Relaxed structures from a DFT study of these cases:
- H2O adsorbed on a full inhibitor layer of acetic acid (bound by AcOH → C2H3O2* + ½ H2; 6.8 per nm²) on bare Co(0001)
- the reaction C2H3O2* + H2O → AcOH + OH* at a full inhibitor layer of acetic acid (bound by AcOH → C2H3O2* + ½ H2; 6.8 per nm²) on bare Co(0001)

They can include metastable forms and reference structures, such as a clean host or a free molecule. Learned potentials proposed many of the starting structures, and made any amorphous part.

A slab (C20Co112H32O21, net moment 202.9 μB), relaxed in r2SCAN+rVV10 with the first 56 atoms held:
185
Lattice="13.0347 0 0 -6.5174 11.2884 0 0 0 27.5" pbc="T T F"
Co 3.724 0.537 6
Co 10.242 0.537 6
Co -0.466 1.344 6
Co 6.052 1.344 6
Co 1.862 2.15 6
Co 8.38 2.15 6
Co 4.19 2.957 6
Co 10.707 2.957 6
Co 0 3.763 6
Co 6.517 3.763 6
Co 2.328 4.569 6
Co 8.845 4.569 6
Co -1.862 5.375 6
Co 4.655 5.375 6
Co 0.465 6.182 6
Co 6.983 6.182 6
Co -3.724 6.988 6
Co 2.793 6.988 6
Co -1.397 7.794 6
Co 5.121 7.794 6
Co 0.931 8.601 6
Co 7.448 8.601 6
Co -3.259 9.407 6
Co 3.259 9.407 6
Co -0.931 10.213 6
Co 5.586 10.213 6
Co -5.121 11.02 6
Co 1.397 11.02 6
Co 5.121 0.269 8.001
Co 11.638 0.269 8.001
Co 0.931 1.075 8.001
Co 7.448 1.075 8.001
Co 3.259 1.881 8.001
Co 9.776 1.881 8.001
Co -0.931 2.688 8.001
Co 5.586 2.688 8.001
Co 1.397 3.494 8.001
Co 7.914 3.494 8.001
Co 3.724 4.3 8.001
Co 10.242 4.3 8.001
Co -0.465 5.107 8.001
Co 6.052 5.107 8.001
Co 1.862 5.913 8.001
Co 8.38 5.913 8.001
Co -2.328 6.719 8.001
Co 4.19 6.719 8.001
Co 0 7.526 8.001
Co 6.517 7.526 8.001
Co -4.19 8.332 8.001
Co 2.328 8.332 8.001
Co -1.862 9.138 8.001
Co 4.655 9.138 8.001
Co 0.466 9.945 8.001
Co 6.983 9.945 8.001
Co -3.724 10.751 8.001
Co 2.793 10.751 8.001
Co 10.262 0.535 10.044
Co -0.465 1.351 10.033
Co 1.878 2.166 10.022
Co 8.383 2.177 10.024
Co 4.217 2.98 10.049
Co 10.736 2.985 10.049
Co 0.46 6.203 10.034
Co 7.004 6.177 10.037
Co 2.819 6.999 10.021
Co 7.466 8.617 10.031
Co 3.28 9.435 10.044
Co 3.745 0.532 10.072
Co 6.041 1.354 10.067
Co 0.01 3.753 10.091
Co 6.538 3.766 10.074
Co 2.333 4.556 10.059
Co 8.862 4.569 10.112
Co -1.865 5.39 10.079
Co 4.65 5.382 10.091
Co -3.701 6.982 10.076
Co -1.393 7.801 10.104
Co 5.112 7.798 10.066
Co 0.918 8.619 10.067
Co -3.23 9.43 10.059
Co -0.914 10.227 10.092
Co 5.608 10.197 10.098
Co -5.106 11.002 10.082
Co 1.412 11.011 10.065
Co 0.963 1.119 11.9
Co 7.461 1.089 11.895
Co 3.252 1.885 11.938
Co 9.796 1.881 11.891
Co 1.895 5.952 11.89
Co 6.547 7.568 11.902
Co -4.184 8.339 11.949
Co 2.339 8.354 11.918
Co 11.68 0.275 11.995
Co -0.939 2.636 12.023
Co 5.58 2.716 12.028
Co 3.688 4.286 12.013
Co -0.439 5.125 11.96
Co 6.068 5.125 11.976
Co 8.358 5.91 12.01
Co 0.019 7.516 12.024
Co 4.623 9.121 12.019
Co -1.866 9.158 12.037
Co -3.724 10.761 12.042
Co 2.816 10.805 12.035
Co 5.148 0.298 12.062
Co 7.936 3.455 12.077
Co 1.384 3.583 12.107
Co 10.271 4.292 12.065
Co -2.322 6.721 12.09
Co 4.282 6.723 12.124
Co 0.506 9.95 12.061
Co 6.97 10.023 12.132
O 2.069 1.822 13.627
O 2.519 7.119 13.572
O 7.596 8.257 13.643
O 0.545 4.486 13.767
O 5.263 5.899 13.779
O 6.004 10.88 13.827
O 5.227 0.474 14.023
O 5.554 2.678 13.992
O 8.146 3.286 14.036
O 10.169 4.224 14.023
O 3.584 4.454 14.048
O 8.09 6.115 14.005
O 0.354 7.304 14.048
O -1.966 9.097 13.965
O 4.702 9.079 14.041
O 0.745 9.947 14.046
O 2.641 11.114 14.014
O -0.687 2.664 14.053
O -2.324 6.896 14.069
O -4.035 10.96 14.069
C 2.18 0.814 14.442
C 1.526 7.157 14.411
C 7.812 7.244 14.428
C -0.154 3.7 14.505
C 4.511 5.143 14.507
C 5.402 9.984 14.539
C 5.424 1.578 14.592
C 9.126 3.84 14.615
C -2.101 8.019 14.597
C 1.68 10.539 14.624
H 10.061 0.886 15.097
H 11.223 1.868 15.123
O 10.576 1.44 15.715
C 1.89 6.99 15.849
C 1.891 1.117 15.878
C -0.315 4.093 15.937
H -0.759 5.091 15.945
C 7.699 7.497 15.894
H 0.806 1.203 15.986
C 4.828 5.133 15.97
H 2.191 5.951 15.993
C 5.568 10.079 16.02
C 5.521 1.594 16.094
H 2.331 2.077 16.147
C 9.036 4.049 16.099
H 5.833 4.721 16.082
H 2.75 7.62 16.081
H 6.641 7.589 16.141
C -1.959 8.109 16.092
H -4.853 8.441 16.143
C 1.702 10.58 16.127
H -0.901 8.278 16.302
H 6.628 10.134 16.263
H 5.099 11.014 16.343
H 6.482 2.028 16.378
H 0.666 4.156 16.411
H 8.004 4.257 16.378
H 9.685 4.872 16.393
H 4.836 6.152 16.357
H 2.261 0.324 16.526
H 8.284 0.327 16.466
H 5.425 0.589 16.496
H 4.741 2.235 16.506
H -0.953 3.395 16.474
H 4.116 4.525 16.524
H 8.134 6.677 16.458
H 1.05 7.218 16.5
H -2.507 8.975 16.466
H 5.109 9.228 16.519
H 0.815 10.104 16.536
H 2.602 10.079 16.488
H 9.37 3.135 16.591
H -2.289 7.198 16.586

A slab (C20Co112H32O21, net moment 202.9 μB), relaxed in r2SCAN+rVV10 with the first 56 atoms held:
185
Lattice="13.0347 0 0 -6.5174 11.2884 0 0 0 27.5" pbc="T T F"
Co 3.724 0.537 6
Co 10.242 0.537 6
Co -0.466 1.344 6
Co 6.052 1.344 6
Co 1.862 2.15 6
Co 8.38 2.15 6
Co 4.19 2.957 6
Co 10.707 2.957 6
Co 0 3.763 6
Co 6.517 3.763 6
Co 2.328 4.569 6
Co 8.845 4.569 6
Co -1.862 5.375 6
Co 4.655 5.375 6
Co 0.465 6.182 6
Co 6.983 6.182 6
Co -3.724 6.988 6
Co 2.793 6.988 6
Co -1.397 7.794 6
Co 5.121 7.794 6
Co 0.931 8.601 6
Co 7.448 8.601 6
Co -3.259 9.407 6
Co 3.259 9.407 6
Co -0.931 10.213 6
Co 5.586 10.213 6
Co -5.121 11.02 6
Co 1.397 11.02 6
Co 5.121 0.269 8.001
Co 11.638 0.269 8.001
Co 0.931 1.075 8.001
Co 7.448 1.075 8.001
Co 3.259 1.881 8.001
Co 9.776 1.881 8.001
Co -0.931 2.688 8.001
Co 5.586 2.688 8.001
Co 1.397 3.494 8.001
Co 7.914 3.494 8.001
Co 3.724 4.3 8.001
Co 10.242 4.3 8.001
Co -0.465 5.107 8.001
Co 6.052 5.107 8.001
Co 1.862 5.913 8.001
Co 8.38 5.913 8.001
Co -2.328 6.719 8.001
Co 4.19 6.719 8.001
Co 0 7.526 8.001
Co 6.517 7.526 8.001
Co -4.19 8.332 8.001
Co 2.328 8.332 8.001
Co -1.862 9.138 8.001
Co 4.655 9.138 8.001
Co 0.466 9.945 8.001
Co 6.983 9.945 8.001
Co -3.724 10.751 8.001
Co 2.793 10.751 8.001
Co -0.47 1.353 10.033
Co 1.878 2.167 10.024
Co 8.397 2.156 10.023
Co 0.464 6.206 10.039
Co 6.998 6.182 10.038
Co 2.819 6.998 10.023
Co 7.467 8.616 10.042
Co 3.278 9.437 10.046
Co 3.741 0.53 10.07
Co 10.248 0.543 10.069
Co 6.043 1.354 10.069
Co 4.219 2.973 10.055
Co 10.724 2.976 10.073
Co 0.009 3.755 10.091
Co 6.526 3.769 10.056
Co 2.335 4.554 10.062
Co 8.872 4.586 10.063
Co -1.858 5.392 10.069
Co 4.646 5.382 10.095
Co -3.699 6.995 10.085
Co -1.391 7.804 10.106
Co 5.116 7.796 10.072
Co 0.919 8.621 10.069
Co -3.239 9.429 10.069
Co -0.918 10.224 10.093
Co 5.594 10.201 10.082
Co -5.112 11.008 10.071
Co 1.41 11.007 10.073
Co 0.958 1.123 11.896
Co 7.448 1.073 11.9
Co 3.253 1.876 11.943
Co 7.934 3.483 11.947
Co 1.899 5.95 11.899
Co 6.563 7.568 11.922
Co 2.342 8.345 11.915
Co 11.658 0.286 12
Co 9.783 1.902 12.002
Co -0.937 2.635 12.022
Co 5.615 2.721 12.041
Co 3.699 4.264 12.016
Co 10.287 4.315 12.031
Co -0.433 5.127 11.96
Co 6.07 5.123 11.982
Co 8.359 5.879 11.992
Co 0.022 7.53 12.027
Co -4.212 8.324 11.994
Co 4.636 9.101 12.011
Co -1.875 9.163 12.041
Co -3.747 10.751 12.036
Co 2.821 10.774 12.045
Co 5.119 0.311 12.058
Co 1.384 3.587 12.119
Co -2.321 6.728 12.086
Co 4.282 6.707 12.132
Co 0.489 9.965 12.07
Co 6.957 10.035 12.08
O 2.055 1.822 13.616
O 2.506 7.094 13.584
O 8.681 2.492 13.679
O 7.649 8.119 13.731
O 0.54 4.503 13.787
O 5.25 5.871 13.804
O 6.022 10.821 13.805
O 5.088 0.554 14.014
O 5.8 2.671 14.032
O 10.107 4.167 14.032
O 3.621 4.365 14.05
O 8.076 5.943 13.979
O 4.761 8.992 14.021
O -2 9.096 13.967
O 2.729 10.92 14.043
O -0.69 2.677 14.057
O -2.343 6.891 14.068
O 0.347 7.355 14.053
O 0.673 10.057 14.053
O -4.082 10.956 14.065
C 2.133 0.81 14.433
C 9.216 3.402 14.438
C 1.513 7.181 14.42
C -0.174 3.722 14.513
C 4.502 5.106 14.523
C 7.828 7.061 14.455
C 5.464 9.894 14.516
C 5.439 1.604 14.607
C -2.131 8.016 14.597
C 1.684 10.508 14.637
H 10.197 0.746 15.135
H 11.33 1.761 15.14
O 10.699 1.322 15.742
H 7.627 3.879 15.7
C 8.66 3.544 15.815
H 0.699 1.118 15.937
C 1.79 1.111 15.857
C -0.395 4.133 15.932
H -0.908 5.098 15.901
C 1.869 7.044 15.863
C 7.708 7.228 15.935
C 4.745 5.146 16.001
H 2.156 6.005 16.036
C 5.696 9.943 15.99
C 5.388 1.595 16.113
H 2.15 2.104 16.125
H 2.735 7.67 16.082
C -2.001 8.107 16.093
C 1.676 10.586 16.141
H 5.756 4.784 16.193
H 6.652 7.345 16.18
H 6.769 9.944 16.178
H 8.68 2.584 16.323
H 8.223 8.133 16.251
H -0.949 8.297 16.311
H 8.19 0.347 16.441
H 4.488 2.127 16.429
H 0.564 4.278 16.432
H 9.234 4.278 16.376
H 4.689 6.175 16.356
H 8.106 6.357 16.45
H 5.28 10.881 16.367
H 2.196 0.353 16.523
H 5.342 0.574 16.484
H 6.244 2.122 16.53
H -1.001 3.407 16.468
H 4.029 4.524 16.534
H 1.03 7.3 16.504
H -2.569 8.961 16.463
H 5.228 9.093 16.482
H 0.798 10.088 16.547
H 2.591 10.149 16.544
H -2.317 7.188 16.583

A slab (C20Co112H30O20, net moment 202.9 μB), relaxed in r2SCAN+rVV10 with the first 56 atoms held:
182
Lattice="13.0347 0 0 -6.5174 11.2884 0 0 0 27.5" pbc="T T F"
Co 3.724 0.537 6
Co 10.242 0.537 6
Co -0.466 1.344 6
Co 6.052 1.344 6
Co 1.862 2.15 6
Co 8.38 2.15 6
Co 4.19 2.957 6
Co 10.707 2.957 6
Co 0 3.763 6
Co 6.517 3.763 6
Co 2.328 4.569 6
Co 8.845 4.569 6
Co -1.862 5.375 6
Co 4.655 5.375 6
Co 0.465 6.182 6
Co 6.983 6.182 6
Co -3.724 6.988 6
Co 2.793 6.988 6
Co -1.397 7.794 6
Co 5.121 7.794 6
Co 0.931 8.601 6
Co 7.448 8.601 6
Co -3.259 9.407 6
Co 3.259 9.407 6
Co -0.931 10.213 6
Co 5.586 10.213 6
Co -5.121 11.02 6
Co 1.397 11.02 6
Co 5.121 0.269 8.001
Co 11.638 0.269 8.001
Co 0.931 1.075 8.001
Co 7.448 1.075 8.001
Co 3.259 1.881 8.001
Co 9.776 1.881 8.001
Co -0.931 2.688 8.001
Co 5.586 2.688 8.001
Co 1.397 3.494 8.001
Co 7.914 3.494 8.001
Co 3.724 4.3 8.001
Co 10.242 4.3 8.001
Co -0.465 5.107 8.001
Co 6.052 5.107 8.001
Co 1.862 5.913 8.001
Co 8.38 5.913 8.001
Co -2.328 6.719 8.001
Co 4.19 6.719 8.001
Co 0 7.526 8.001
Co 6.517 7.526 8.001
Co -4.19 8.332 8.001
Co 2.328 8.332 8.001
Co -1.862 9.138 8.001
Co 4.655 9.138 8.001
Co 0.466 9.945 8.001
Co 6.983 9.945 8.001
Co -3.724 10.751 8.001
Co 2.793 10.751 8.001
Co -0.467 1.356 10.025
Co 1.877 2.17 10.029
Co 8.396 2.16 10.024
Co 0.462 6.204 10.042
Co 7.003 6.18 10.039
Co 2.818 6.997 10.023
Co 7.466 8.618 10.035
Co 3.28 9.436 10.046
Co 3.739 0.532 10.068
Co 10.247 0.546 10.06
Co 6.041 1.355 10.065
Co 4.218 2.974 10.059
Co 10.722 2.977 10.071
Co 0.007 3.756 10.098
Co 6.526 3.768 10.058
Co 2.334 4.553 10.066
Co 8.867 4.589 10.07
Co -1.854 5.393 10.068
Co 4.644 5.381 10.095
Co -3.698 6.988 10.082
Co -1.388 7.806 10.104
Co 5.11 7.794 10.071
Co 0.922 8.62 10.071
Co -3.234 9.429 10.061
Co -0.914 10.227 10.094
Co 5.598 10.197 10.087
Co -5.113 11.006 10.076
Co 1.412 11.007 10.07
Co 0.958 1.122 11.899
Co 7.446 1.072 11.889
Co 3.252 1.879 11.944
Co 1.902 5.946 11.895
Co 6.552 7.561 11.906
Co 2.346 8.343 11.92
Co 11.659 0.291 11.969
Co 9.769 1.911 11.997
Co -0.951 2.632 12.02
Co 5.622 2.72 12.045
Co 7.94 3.487 11.959
Co 3.698 4.261 12.025
Co 10.282 4.335 12.017
Co -0.432 5.125 11.976
Co 6.069 5.123 11.975
Co 8.358 5.892 12.021
Co 0.029 7.53 12.031
Co -4.193 8.326 11.967
Co 4.637 9.103 12.023
Co -1.867 9.17 12.04
Co -3.745 10.749 12.029
Co 2.827 10.782 12.036
Co 5.116 0.315 12.053
Co 1.38 3.582 12.133
Co -2.313 6.737 12.079
Co 4.281 6.705 12.135
Co 0.497 9.968 12.074
Co 6.957 10.027 12.116
O 2.035 1.797 13.629
O 2.522 7.106 13.592
O 8.737 2.521 13.714
O 7.623 8.202 13.653
O 0.476 4.434 13.798
O 5.254 5.892 13.802
O 6.01 10.898 13.777
O 5.071 0.554 14.01
O 5.841 2.651 14.041
O 10.127 4.24 14.012
O 8.07 6.049 14.046
O -1.972 9.105 13.972
O 0.702 10.086 14.046
O 2.757 10.966 14.02
O -0.784 2.609 14.055
O 3.649 4.362 14.066
O -2.328 6.902 14.052
O 0.359 7.346 14.06
O 4.759 9.071 14.067
O -4.078 10.929 14.056
C 2.17 0.787 14.437
C 1.523 7.145 14.422
C 7.767 7.181 14.445
C 9.323 3.404 14.452
C -0.229 3.624 14.514
C 4.532 5.108 14.526
C 5.36 10.063 14.516
C 5.471 1.583 14.608
C -2.124 8.023 14.592
C 1.728 10.537 14.614
C 1.954 1.099 15.884
C 8.972 3.397 15.907
C 1.864 6.901 15.856
C 7.528 7.458 15.894
H 0.891 1.306 16.026
H 7.887 3.478 15.99
C -0.378 3.989 15.959
H -0.857 4.971 15.996
C 4.825 5.126 15.996
H 2.096 5.839 15.957
H 6.47 7.698 16.017
C 5.368 10.358 15.984
H 11.448 0.06 16.13
C 5.524 1.528 16.114
H 2.504 2.005 16.144
H 5.839 4.745 16.138
H 2.76 7.463 16.122
C -2.031 8.096 16.092
C 1.745 10.544 16.122
H 8.102 8.335 16.194
H -0.977 8.235 16.344
H 6.397 10.39 16.342
H 6.561 1.622 16.439
H 9.272 2.446 16.351
H 0.604 4.074 16.427
H 9.455 4.225 16.42
H 4.801 6.15 16.369
H 8.639 0.211 16.488
H 2.26 0.267 16.514
H 5.117 0.585 16.471
H 4.972 2.365 16.541
H -0.986 3.257 16.485
H 4.117 4.51 16.546
H 7.789 6.597 16.506
H 1.033 7.155 16.509
H -2.572 8.971 16.454
H 4.802 9.614 16.54
H 2.431 9.771 16.471
H 0.751 10.349 16.518
H -2.402 7.186 16.56

A slab (C20Co112H30O20, net moment 202.9 μB), relaxed in r2SCAN+rVV10 with the first 56 atoms held:
182
Lattice="13.0347 0 0 -6.5174 11.2884 0 0 0 27.5" pbc="T T F"
Co 3.724 0.537 6
Co 10.242 0.537 6
Co -0.466 1.344 6
Co 6.052 1.344 6
Co 1.862 2.15 6
Co 8.38 2.15 6
Co 4.19 2.957 6
Co 10.707 2.957 6
Co 0 3.763 6
Co 6.517 3.763 6
Co 2.328 4.569 6
Co 8.845 4.569 6
Co -1.862 5.375 6
Co 4.655 5.375 6
Co 0.465 6.182 6
Co 6.983 6.182 6
Co -3.724 6.988 6
Co 2.793 6.988 6
Co -1.397 7.794 6
Co 5.121 7.794 6
Co 0.931 8.601 6
Co 7.448 8.601 6
Co -3.259 9.407 6
Co 3.259 9.407 6
Co -0.931 10.213 6
Co 5.586 10.213 6
Co -5.121 11.02 6
Co 1.397 11.02 6
Co 5.121 0.269 8.001
Co 11.638 0.269 8.001
Co 0.931 1.075 8.001
Co 7.448 1.075 8.001
Co 3.259 1.881 8.001
Co 9.776 1.881 8.001
Co -0.931 2.688 8.001
Co 5.586 2.688 8.001
Co 1.397 3.494 8.001
Co 7.914 3.494 8.001
Co 3.724 4.3 8.001
Co 10.242 4.3 8.001
Co -0.465 5.107 8.001
Co 6.052 5.107 8.001
Co 1.862 5.913 8.001
Co 8.38 5.913 8.001
Co -2.328 6.719 8.001
Co 4.19 6.719 8.001
Co 0 7.526 8.001
Co 6.517 7.526 8.001
Co -4.19 8.332 8.001
Co 2.328 8.332 8.001
Co -1.862 9.138 8.001
Co 4.655 9.138 8.001
Co 0.466 9.945 8.001
Co 6.983 9.945 8.001
Co -3.724 10.751 8.001
Co 2.793 10.751 8.001
Co -0.467 1.356 10.024
Co 1.876 2.17 10.031
Co 8.395 2.16 10.024
Co 0.463 6.204 10.041
Co 7.003 6.179 10.038
Co 2.818 6.999 10.021
Co 7.465 8.617 10.034
Co 3.281 9.438 10.047
Co 3.739 0.532 10.067
Co 10.248 0.547 10.059
Co 6.041 1.355 10.066
Co 4.217 2.974 10.059
Co 10.723 2.978 10.07
Co 0.008 3.756 10.098
Co 6.525 3.768 10.058
Co 2.333 4.551 10.063
Co 8.866 4.588 10.072
Co -1.854 5.394 10.069
Co 4.643 5.381 10.095
Co -3.698 6.987 10.081
Co -1.388 7.806 10.104
Co 5.11 7.794 10.073
Co 0.921 8.621 10.071
Co -3.234 9.429 10.061
Co -0.915 10.226 10.094
Co 5.598 10.196 10.087
Co -5.113 11.005 10.077
Co 1.412 11.007 10.069
Co 0.959 1.119 11.902
Co 7.446 1.072 11.89
Co 3.252 1.879 11.943
Co 1.907 5.946 11.889
Co 6.551 7.559 11.906
Co 2.346 8.343 11.921
Co 11.659 0.29 11.966
Co 9.771 1.91 11.994
Co -0.949 2.631 12.017
Co 5.62 2.719 12.045
Co 7.938 3.488 11.962
Co 3.697 4.261 12.024
Co 10.281 4.332 12.019
Co -0.431 5.124 11.976
Co 6.069 5.122 11.973
Co 8.358 5.893 12.022
Co 0.031 7.527 12.031
Co -4.193 8.325 11.964
Co 4.637 9.103 12.026
Co -1.865 9.167 12.041
Co -3.743 10.748 12.029
Co 2.827 10.783 12.035
Co 5.116 0.312 12.053
Co 1.38 3.582 12.135
Co -2.314 6.736 12.079
Co 4.28 6.705 12.142
Co 0.498 9.967 12.074
Co 6.957 10.025 12.117
O 2.037 1.792 13.629
O 2.529 7.111 13.591
O 8.728 2.52 13.707
O 7.624 8.206 13.652
O 0.476 4.424 13.802
O 5.26 5.89 13.802
O 6.015 10.903 13.774
O 5.08 0.548 14.011
O 5.839 2.65 14.04
O 10.124 4.232 14.015
O 8.073 6.053 14.047
O -1.967 9.099 13.973
O 0.708 10.076 14.047
O 2.758 10.967 14.019
O -0.787 2.599 14.052
O 3.653 4.364 14.067
O -2.324 6.895 14.052
O 0.365 7.333 14.06
O 4.764 9.077 14.072
O -4.07 10.926 14.056
C 2.183 0.785 14.438
C 1.529 7.126 14.421
C 7.771 7.185 14.444
C 9.322 3.394 14.452
C -0.231 3.613 14.515
C 4.541 5.104 14.526
C 5.366 10.07 14.517
C 5.483 1.577 14.607
C -2.116 8.015 14.592
C 1.736 10.523 14.614
C 1.868 6.845 15.849
C 1.992 1.102 15.887
C 8.98 3.368 15.908
H 2.099 5.78 15.92
C 7.537 7.465 15.894
H 0.934 1.327 16.046
H 7.897 3.454 16.002
C -0.383 3.972 15.96
H -0.863 4.953 16
C 4.844 5.114 15.994
H 6.48 7.702 16.021
C 5.38 10.372 15.984
H 11.473 0.08 16.127
C 5.568 1.509 16.111
H 2.561 1.998 16.138
H 5.864 4.748 16.126
H 2.762 7.399 16.133
C -2.014 8.086 16.092
C 1.768 10.496 16.122
H 8.111 8.344 16.189
H 9.277 2.407 16.335
H -0.96 8.235 16.337
H 6.412 10.394 16.338
H 6.62 1.517 16.403
H 0.597 4.055 16.432
H 9.474 4.183 16.431
H 4.808 6.135 16.375
H 2.422 9.682 16.441
H 8.711 0.133 16.509
H 2.293 0.265 16.514
H 5.105 0.595 16.474
H -0.992 3.237 16.482
H 4.148 4.484 16.544
H 7.804 6.606 16.506
H 1.035 7.08 16.507
H -2.561 8.955 16.46
H 4.809 9.636 16.545
H 0.772 10.332 16.525
H 5.099 2.383 16.561
H -2.374 7.172 16.561

A slab (C20Co112H30O20, net moment 202.9 μB), relaxed in r2SCAN+rVV10 with the first 56 atoms held:
182
Lattice="13.0347 0 0 -6.5174 11.2884 0 0 0 27.5" pbc="T T F"
Co 3.724 0.537 6
Co 10.242 0.537 6
Co -0.466 1.344 6
Co 6.052 1.344 6
Co 1.862 2.15 6
Co 8.38 2.15 6
Co 4.19 2.957 6
Co 10.707 2.957 6
Co 0 3.763 6
Co 6.517 3.763 6
Co 2.328 4.569 6
Co 8.845 4.569 6
Co -1.862 5.375 6
Co 4.655 5.375 6
Co 0.465 6.182 6
Co 6.983 6.182 6
Co -3.724 6.988 6
Co 2.793 6.988 6
Co -1.397 7.794 6
Co 5.121 7.794 6
Co 0.931 8.601 6
Co 7.448 8.601 6
Co -3.259 9.407 6
Co 3.259 9.407 6
Co -0.931 10.213 6
Co 5.586 10.213 6
Co -5.121 11.02 6
Co 1.397 11.02 6
Co 5.121 0.269 8.001
Co 11.638 0.269 8.001
Co 0.931 1.075 8.001
Co 7.448 1.075 8.001
Co 3.259 1.881 8.001
Co 9.776 1.881 8.001
Co -0.931 2.688 8.001
Co 5.586 2.688 8.001
Co 1.397 3.494 8.001
Co 7.914 3.494 8.001
Co 3.724 4.3 8.001
Co 10.242 4.3 8.001
Co -0.465 5.107 8.001
Co 6.052 5.107 8.001
Co 1.862 5.913 8.001
Co 8.38 5.913 8.001
Co -2.328 6.719 8.001
Co 4.19 6.719 8.001
Co 0 7.526 8.001
Co 6.517 7.526 8.001
Co -4.19 8.332 8.001
Co 2.328 8.332 8.001
Co -1.862 9.138 8.001
Co 4.655 9.138 8.001
Co 0.466 9.945 8.001
Co 6.983 9.945 8.001
Co -3.724 10.751 8.001
Co 2.793 10.751 8.001
Co -0.467 1.357 10.025
Co 1.876 2.17 10.03
Co 8.395 2.161 10.024
Co 0.463 6.204 10.042
Co 7.002 6.18 10.039
Co 2.818 6.998 10.023
Co 7.466 8.618 10.034
Co 3.279 9.437 10.048
Co 3.739 0.531 10.067
Co 10.247 0.547 10.059
Co 6.04 1.355 10.066
Co 4.217 2.974 10.059
Co 10.723 2.978 10.071
Co 0.008 3.756 10.099
Co 6.525 3.768 10.059
Co 2.334 4.553 10.064
Co 8.866 4.589 10.07
Co -1.854 5.394 10.068
Co 4.644 5.381 10.095
Co -3.698 6.989 10.082
Co -1.388 7.807 10.105
Co 5.109 7.793 10.071
Co 0.922 8.621 10.071
Co -3.233 9.429 10.06
Co -0.915 10.227 10.095
Co 5.597 10.197 10.086
Co -5.113 11.006 10.076
Co 1.411 11.007 10.07
Co 0.959 1.121 11.902
Co 7.446 1.073 11.89
Co 3.252 1.879 11.943
Co 1.903 5.946 11.893
Co 6.553 7.564 11.905
Co 2.345 8.343 11.922
Co 11.658 0.291 11.967
Co 9.77 1.911 11.994
Co -0.949 2.631 12.019
Co 5.621 2.72 12.046
Co 7.939 3.488 11.962
Co 3.698 4.262 12.024
Co 10.283 4.334 12.017
Co -0.432 5.125 11.976
Co 6.069 5.124 11.975
Co 8.358 5.893 12.02
Co 0.028 7.528 12.031
Co -4.196 8.326 11.967
Co 4.636 9.104 12.023
Co -1.867 9.168 12.041
Co -3.744 10.747 12.028
Co 2.826 10.784 12.037
Co 5.117 0.314 12.052
Co 1.381 3.584 12.131
Co -2.315 6.738 12.081
Co 4.281 6.707 12.139
Co 0.498 9.967 12.074
Co 6.957 10.028 12.111
O 2.036 1.792 13.63
O 2.521 7.11 13.595
O 8.73 2.525 13.711
O 7.626 8.194 13.659
O 0.476 4.427 13.798
O 5.253 5.891 13.801
O 6.016 10.9 13.775
O 5.08 0.551 14.01
O 5.838 2.652 14.042
O 10.13 4.235 14.014
O 8.07 6.039 14.045
O -1.969 9.103 13.973
O 0.708 10.075 14.047
O 2.757 10.968 14.021
O -0.783 2.601 14.053
O 3.647 4.362 14.066
O -2.332 6.901 14.053
O 0.356 7.337 14.059
O 4.763 9.075 14.066
O -4.072 10.925 14.055
C 2.179 0.783 14.438
C 1.52 7.135 14.422
C 7.77 7.171 14.446
C 9.327 3.399 14.453
C -0.226 3.614 14.514
C 4.532 5.105 14.526
C 5.368 10.064 14.515
C 5.479 1.58 14.608
C -2.123 8.021 14.592
C 1.733 10.527 14.615
C 1.98 1.096 15.887
C 8.989 3.377 15.91
H 2.096 5.813 15.941
C 1.856 6.875 15.855
C 7.535 7.443 15.897
H 0.92 1.311 16.041
H 7.905 3.465 16.006
C -0.369 3.973 15.961
H -0.847 4.955 16.005
C 4.829 5.119 15.995
H 6.476 7.68 16.024
C 5.385 10.356 15.984
H 11.469 0.059 16.136
C 5.55 1.517 16.113
H 2.539 1.998 16.14
H 5.847 4.747 16.132
H 2.746 7.44 16.133
C -2.025 8.094 16.093
C 1.759 10.517 16.123
H 8.106 8.322 16.197
H 9.286 2.417 16.339
H -0.973 8.248 16.341
H 6.418 10.385 16.335
H 6.595 1.584 16.421
H 0.614 4.053 16.426
H 9.484 4.193 16.43
H 4.797 6.141 16.372
H 8.644 0.183 16.499
H 2.287 0.262 16.513
H 5.128 0.581 16.471
H -0.976 3.238 16.486
H 4.128 4.494 16.543
H 7.801 6.583 16.507
H 1.019 7.113 16.507
H -2.578 8.961 16.457
H 4.822 9.612 16.541
H 2.459 9.749 16.457
H 0.771 10.303 16.523
H 5.026 2.365 16.553
H -2.382 7.179 16.561
